Q: What does r2SCAN meta-GGA give for an O atom (bonded to 1 In, 1 Ga and 2 Zn; 3.72 Å from the defect) at interstitial H (charge -1; as H on metal; nearest metals Ga at 1.6 Å, Ga at 2.6 Å, In at 2.7 Å, Zn at 2.9 Å and Ga at 3.0 Å) in amorphous InGaZnO4 (remark: not checked against measurements; a learned potential made the glass; usually not the lowest form at this charge; without the cell's charged background, about 0.2 eV higher per unit of positive charge; with the core hole its sign may differ)?
A: The initial-state ΔBE(O 1s) vs. the O mean in the defect-free film is 0.20 eV and the initial-state O 1s core-level shift (CLS) from the same atom's binding energy in the pristine structure is -0.03 eV.

Q: What does r2SCAN+rVV10 give for regular Ga-O bond near the a-HfO2/a-InGaZnO4 interface (1.4 Å into the amorphous InGaZnO4 from interface 1, total charge 0, reaction: among the atoms of Ga-O + H2, a step that breaks Ga-H, Ga-H and O-H and forms Ga-H, Ga-H and O-H) (remark: one path at one site in one model; a more direct path may be much lower; not checked against measurements)?
A: The forward reaction barrier is 0.85 eV and the ETS − EFS is 1.26 eV.

Q: What does optB88-vdW//rev-vdW-DF2 give for the reaction Ru(dmbd)(CO)* → Ru(CO)* + dmbd* on Ru(0001) (dmbd: 2,3-dimethylbutadiene) (remark: the same calculation in rev-vdW-DF2 missed its lab check; no saddle, as the path falls straight to the products)?
A: The maximum energy along the proposed reaction path, relative to the adsorbed reactant is 0.67 eV.

Task: estimate the PBEsol ΔSCF on r2SCAN+rVV10 geometries result for a C atom (in CH2O2; bonded to H and 2 O, and to C of the surface) of reacted HCOOH (turned into C2H5O2 (with CH3 from the slab, on Si)) on CH3-functionalized a-SiO2 with 4.1 Si-CH3 sites per nm² (adsorbed at a surface density of 0.69 × 10¹⁴ per cm²) (remark: its lab check passed, but had no case like this; one small patch, and a learned potential made the glass; other products may be lower).
Answer: C 1s XPS binding energy referred to the vacuum level of the surface before adsorption and calibrated to a single measured peak 293.16 eV

Task: estimate the transition-state theory on ωB97M(2)//PBE0-D3(BJ) with Lindemann falloff result for the gas-phase reaction Al(CH3CH(CH3)O)I2 → AlHI2 + CH3C(CH3)O (remark: the same calculation in ωB97M-V missed its lab check on main-group rates; the saddle lies below the separated products).
Answer: log10(k/s⁻¹) at 300 °C and 100 Pa N2 1.4

Q: What does r2SCAN meta-GGA give for interstitial H in amorphous In-Ga-Zn-O with an In:Ga:Zn atomic ratio of 1:3:2 (q = +1, hydroxyl, d(O–Ga) = 1.91 Å, d(O–Zn) = 2.02 Å, d(O–In) = 2.53 Å, d(H···O) = 2.18 Å to the next O) (remark: a learned potential made the glass; this method's wavenumbers just missed their lab check)?
A: The harmonic wavenumber of the O–H stretching mode is 3569 1/cm, the O–H bond distance is 0.975 Å and the Bader charge of H is 0.61 e.

Task: estimate the r2SCAN+rVV10 result for an unsupported 6-cation-layer (001) slab cleaved from ferroelectric o-Hf0.5Zr0.5O2 (Pca21) (1×2 slab, polar along c, layer-by-layer Hf/Zr ordering, each 53 Å² cell carrying 2 added OH⁻ on its positive face and as many H⁺ on its negative face) (remark: not checked against measurements).
Answer: surface stress f along the 5.04 Å cell axis (f > 0 for tension) 1.51 N/m, diagonal component of the surface stress tensor perpendicular to the 5.04 Å lattice vector (tension taken as positive) 1.01 N/m and absolute value of the shear surface stress τxy with x parallel to the 5.04 Å lattice vector 0.64 N/m

Task: estimate the r2SCAN + spin-orbit coupling + Boltzmann transport with a constant mean free path result for AuLi2Sb (space group F-43m, no. 216) (at the r2SCAN equilibrium geometry) (remark: not checked against measurements; the lattice has imaginary phonons at 295 K in one or more functionals).
Answer: three-axis average of the transverse orbital MR at a field-mean free path product of 100 T nm 5.2 %, three-axis average of the transverse orbital MR at a field-mean free path product of 1000 T nm 210 %, longitudinal orbital MR ratio [ρ(B) − ρ(0)]/ρ(0) at Bℓ = 100 T nm, three-axis mean 4.6 % and longitudinal orbital MR ratio [ρ(B) − ρ(0)]/ρ(0) at Bℓ = 1000 T nm, three-axis mean 120 %

Q: What does PBEsol + Boltzmann transport with a constant relaxation time give for Sr2Pd3P3 (space group Immm) (r2SCAN structure, axes a < b < c) (remark: the same calculation in r2SCAN missed its lab check on Hall coefficients for a constant mean free path; a component's sign depends on the scattering that is assumed; so anisotropic that a polycrystal's value can lie far from the mean)?
A: The ordinary low-field Hall coefficient RH for B ∥ a at 295 K (negative for electrons) is -1.05 ×10⁻¹⁰ m³/C, the low-field Hall coefficient R0 for H ∥ b at T = 295 K is 4.78 ×10⁻¹⁰ m³/C, the ordinary part of the weak-field Hall coefficient at 295 K for H//c (RH < 0 if electron-like) is 0.509 ×10⁻¹⁰ m³/C and the ordinary ⟨RH⟩ (295 K, B → 0, orientation average) is 1.41 ×10⁻¹⁰ m³/C.

Q: What does r2SCAN+rVV10 give for a shorted capacitor of tetragonal (P4mm) PbTiO3 (001) between Pt(001) electrodes (17 cation planes thick, ending in PbO, fcc Pt strained to fit the film, abrupt single-domain model, with Sr in place of all the outermost cations at its top interface, polarized toward the top interface) (remark: not checked against measurements; carriers spilled into the film in r2SCAN+rVV10, so barriers and fields reflect a pinned band edge, not the interface)?
A: The mid-film out-of-plane polarization as a fraction of the bulk value is 72 %.

Q: What does ωB97M-V with measured sublimation enthalpies give for the reaction MoH2(EtCp)2(g) + 14 H2O2(g) → Mo(s) + 14 CO2(g) + 24 H2(g) (remark: this method missed its lab check)?
A: The ΔHr at 298 K is -38.04 eV.

Q: What does HSE06 hybrid DFT give for F_i defect in amorphous In-Zn oxide, cation ratio In:Zn = 1:1 (fluoride when the charge is -1, with F bonds of 2.07 Å to Zn, 2.27 Å to In and 2.50 Å to a second Zn, Fermi level at the CB minimum, μ_F taken from ½F2) (remark: a learned potential made the glass; not checked against measurements; one site in one model)?
A: The defect formation energy E^f[X^q] for q = -1 is -2.81 eV.

Q: What does scalar-relativistic LDA give for an isolated pair of neutral O and S atoms (lowest electronic state found, relative to the separate atoms) (remark: not checked against measurements)?
A: The interatomic potential energy U(r) at r = 0.8 Å is 63.78 eV, the interatomic potential energy U(r) at r = 0.9 Å is 30.82 eV, the interatomic potential energy U(r) at r = 1 Å is 12.31 eV, the interatomic potential energy U(r) at r = 1.1 Å is 2.136 eV, the interatomic potential energy U(r) at r = 1.2 Å is -3.265 eV and the interatomic potential energy U(r) at r = 1.3 Å is -5.931 eV.

Q: What does scalar-relativistic r2SCAN give for a neutral Mg atom interacting with a neutral Re atom in vacuum (best candidate found for the electronic ground state)?
A: The E(HOMO) at a distance of 0.25 Å is -5.36 eV, the E(HOMO) at a distance of 0.3 Å is -5.26 eV, the E(HOMO) at a distance of 0.35 Å is -5.50 eV, the E(HOMO) at a distance of 0.4 Å is -5.70 eV, the E(HOMO) at a distance of 0.45 Å is -5.01 eV and the E(HOMO) at a distance of 0.5 Å is -5.25 eV.

Task: estimate the DFT (PBEsol) result for Al0.75Sc0.25N constrained to the flat-layered hexagonal structure and containing 12.5% Mg on a cation basis plus compensating V_N on 4.17% of the N sublattice (fully relaxed, single Al30Sc12Mg6N46 SQS) (remark: not checked against measurements).
Answer: unit-cell edge length a 3.440 Å and unit-cell edge c 4.266 Å

Task: estimate the one-shot HSE06 on r2SCAN+rVV10 orbitals and geometries result for an unsupported 8-cation-layer (001) slab cleaved from ferroelectric o-HfO2 (Pca21) (Ps along c, 1 × (OH⁻ on the + face, H⁺ on the − face) adsorbed per cell of area 26 Å²) (remark: not checked against measurements; sensitive to the arrangement of H; the k-mesh can miss a band edge).
Answer: χ (bulk CBM, P⁺ surface) 1.47 eV and E_vac − E_CBM(bulk) at the negative polar face 1.18 eV

Q: What does HSE06 on r2SCAN geometries give for Sc on Ga's site at the I1 stacking fault on (0001) in GaN (space group P63mc) (charge 0) (remark: not checked against measurements)?
A: The E_seg at the site nearest the fault plane, negative for binding is 0.009 eV and the ΔE_seg (most favorable site near the fault, negative = segregation favored) is 0.003 eV.

Q: What does r2SCAN meta-GGA give for aluminum interstitial in amorphous SnO2 (charge state q = +3, arithmetic mean over cells) (remark: not checked against measurements; a learned potential made the glass; a lower path may be missing)?
A: The Em (10 Å, from lowest-energy site) is 3.05 eV.

Task: estimate the ωB97M-V/SMD//B3LYP-D4 result for the aqueous cleavage of the Sn-O bond of Sn(OH)3-OSn(OH)3 (a cluster model of SnO2) by NH2OH (by its O) (3 further explicit waters, etchant at 1 mol/L, an alternative to the lowest path found, a path on which the metal first binds the new group) (remark: this method missed its lab check; the metal has fewer neighbors than in many solids, so may react far more easily than its film; the metal may hold too few waters; ωB97M-V's barriers on metals are below measured ones; forms with a further bridge, which can be much lower, were left out).
Answer: effective activation Gibbs energy at 25 °C (maximum rise above the lowest preceding minimum, reactants included) 66.6 kJ/mol

Task: estimate the DFT-LDA result for polar Pca2₁ ZrO2 containing Al on 6.25% of cation sites together with compensating O-site vacancies on 1.56% of O sites ((001) film, εxx = εyy = +2%, single SQS cell (Zr30Al2O63)) (remark: not checked against measurements).
Answer: tr(ε^S)/3 (static, relative) 29.8, out-of-plane static dielectric constant at fixed strain 35.8, tr(ε∞)/3 5.36, ε11^S (static, a = long axis) 22.0, ε22^S (static) 31.5 and static dielectric constant parallel to the polarization axis c at constant strain 35.8

Q: What does r2SCAN meta-GGA give for the (110) surface of titanium carbide (TiC) (space group Fm-3m, no. 225) (Ti atom 1.46 Å beneath the outermost atom of a slab with a stepped cut, thickness 15.3 Å, in-plane cell 4.33 Å × 6.12 Å)?
A: The QTAIM atomic charge is 1.73 e and the minimum Ti-C distance is 2.048 Å.

Q: What does ωB97M-V//ωB97X-D3(BJ) give for the unimolecular decomposition of the free IrCl2 cation to Cl + IrCl⁺ (remark: not checked against measurements)?
A: The dissociation energy at 0 K is 2.87 eV.

Q: What does LAK on r2SCAN geometries give for an O atom (bonded to 3 In at 2.06 to 2.19 Å) in amorphous In-Ga-Zn oxide (In:Ga:Zn = 10:1:1) (defect-free, quenched sample 2) (remark: such values missed their lab check; a learned potential made the glass)?
A: The ¹⁷O quadrupole coupling constant (C_Q) is 5.43 MHz.

Q: What does DFT-LDA give for rutile-phase TiO2 containing 2 Ga in place of Ti and 2 Cl in place of O per 8 formula units (lowest-energy configuration found, relaxed to zero stress, space group Cm, parent rutile axes with a ≤ b) (remark: not checked against measurements)?
A: The unit-cell edge length a is 4.812 Å, the cell length b is 4.812 Å, the cell parameter along the c axis is 2.949 Å, the V/Z is 33.80 Å3 and the maximum absolute deviation of the lattice angles α, β, γ from 90° is 8.1 deg.